Computed values

Crystal; Case; Functional; Remark; Core-level As 3d binding-energy shift (relative to the perfect crystal) [eV]
GaAs; Ga-site Cu paired with an interstitial Li atom (Cu_Ga–Li_i), charge -1, atom: As with 1 Cu at 2.42 Å, 3 Ga at 2.43 to 2.46 Å and 1 Li at 2.69 Å, 2.4 Å from the defect; PBEsol ΔSCF on r2SCAN geometries; "such values missed their lab check; one k-point can split like atoms by about 0.3 eV"; -0.49